Calculated properties

| Crystal | Space group | System | Theory | Remark | Result |
|---|---|---|---|---|---|
| MoI2 on the (111) surface of molybdenum | - | - | rev-vdW-DF2 | this method missed its lab check | formation energy referenced to solid Mo and gas-phase HI and H2 -4.99 eV |
| polar o-ZrO2 with 6.25% of the cations replaced by La and 1.56% of the O sites left vacant as compensation | - | (111) thin film under -2% biaxial strain, one quasirandom Zr30La2O63 supercell | r2SCAN+rVV10 | - | volume per cation 33.97 Å3; ⟨δ_polar⟩ of the anions from fluorite sites 0.273 Å; mean in-plane stress (tensile positive) -6.9 GPa |
| gas-phase reaction GaCl2(NHtBu) → GaCl2(NH2) + Me2C=CH2 | - | - | ωB97M-V//PBE0-D3(BJ) | not checked against measurements | ΔH‡ (298 K), one step 291.3 kJ mol⁻¹; single-step barrier height in Gibbs free energy at 298 K and 1 bar 290 kJ mol⁻¹; single-step barrier height in Gibbs free energy at 500 K and 1 bar 289 kJ mol⁻¹; single-step barrier height in Gibbs free energy at 700 K and 1 bar 288 kJ mol⁻¹ |
| clean Cu(111) surface | - | reaction HfCp(NMe2)3 → C11H22HfN3* + H* (by C-H scission; HfCp(NMe2)3 = (cyclopentadienyl)tris(dimethylamido)hafnium), supercell area of 0.88 nm² | r2SCAN+rVV10 | this method missed its lab check on barriers; crowded by its periodic images | transition-state energy relative to the adsorbed state 0.72 eV |
| amorphous multicomponent oxide with In, Ga and Zn cations in a mole ratio of 3:2:1 | - | O atom (bonded to 2 In and 1 Zn; 3.36 Å from the defect) at an O vacancy holding one H (charge -1; as H on metal; the missing O was bonded to 2 In and 2 Ga; nearest metals Ga at 2.0 Å, In at 2.1 Å, In at 2.2 Å, Ga at 2.2 Å and In at 3.5 Å) | HSE06 on r2SCAN geometries | such values missed their lab check; a learned potential made the glass; metals trap two of the electrons, and in HSE06 such forms are almost never as stable as charge +1 | ¹⁷O NMR quadrupolar coupling parameter C_Q 5.07 MHz |
| clean Ru(0001) surface | - | C atom (bonded to 2 H and 2 C) of intact adsorbed (2,4-dimethylpentadienyl)(ethylcyclopentadienyl)ruthenium, surface coverage 0.99 nm⁻² | r2SCAN ΔSCF on r2SCAN+rVV10 geometries | not checked against measurements; partly dissociated, with a bond stretched by over 18%; the hole is probably overscreened in this small cell; a charge-transfer final state, so the main line may lie higher | core-level C 1s binding-energy shift (relative to C bonded to 2 H and 2 C in gaseous Ru(EtCp)(dmpd), after adding the adsorbate-free surface's work function) -0.05 eV; final-state (screening) part of the C 1s shift (relative to C bonded to 2 H and 2 C in gaseous Ru(EtCp)(dmpd), after adding the adsorbate-free surface's work function) -1.72 eV |
| polar orthorhombic (Pca21) ZrO2 with La on 6.25% of the cation sites, compensating vacancies on 1.56% of the O sites and uncompensated vacancies on 1.56% of the O sites | - | stress-free, one quasi-random Zr30La2O62 cell, uniform polarization reversal with oxygen crossing the cation planes, through Pbcm | DFT-PBEsol | not checked against measurements; an electronic state is unsure; a structure wasn't relaxed in its final electronic state; sensitive to the k-mesh or electronic state | ferroelectric switching barrier 113.8 meV per formula unit; energy difference between the reversed and initial states at fixed dopant positions -0.1 meV per formula unit |
| ligand loss from Al(CH3CH(CH2)CH3)2Cl* to give Al(CH3CH(CH2)CH3)Cl* and CH3CH(CH2)CH3* on aluminum/cobalt-terminated CoAl(110) | - | - | optB88-vdW//rev-vdW-DF2 | this method puts whole depositions too far uphill | ΔE_rxn (species adsorbed separately) -0.26 eV |
| free pair of neutral lithium and yttrium atoms | - | for the lowest-energy unrestricted determinant found | scalar-relativistic ωB97M-V | unlike r2SCAN's | net number of unpaired spins at a separation of 0.4 Å 2 |
| anatase TiO2 | I41/amd, no. 141 | K in an interstitial position (K_{i}), Δμi = 0 for all elements, relative to the elemental phases | rev-vdW-DF2 with HSE06 band edges | a lower state may be missing; not checked against measurements | defect formation energy at mid-gap 1.12 eV; ground-state defect charge for EF − EV = Eg/2 1 e |
| CH3NH2 adsorbed on Si-terminated NbSi2(10-12) | - | - | optB88-vdW//rev-vdW-DF2 | the same calculation in rev-vdW-DF2 missed its lab check; the surface itself rearranges | E_ads (negative if bound) -1.07 eV; formation energy w.r.t. CH4(g) + NH3(g) + H2(g) -0.04 eV |
| crystalline InGaZnO4 (R3m) containing 7.7×10²⁰ cm⁻³ of substitutional Nb on 6.25% of the Zn positions | - | Ga and Zn ordered into separate layers, periodic impurities in the neutral charge state, lattice vectors from r2SCAN before doping, SOC off | TASK on r2SCAN geometries | not checked against measurements; dopant states pin the Fermi level, so the carrier count is an estimate | Fermi level relative to the conduction band minimum 1.012 eV |